First-principles data

compound & symmetry & system & functional & theoretical band gap [eV] & measured \\
\hline
Rb$_{4}$Ge(P$_{2}$S$_{6}$)$_{2}$ & #15 & structure relaxed with r2SCAN+rVV10 & HSE06 with spin-orbit coupling & 3.16 & Rb4Ge(P2S6)2 (monoclinic): band gap 3.0 eV \\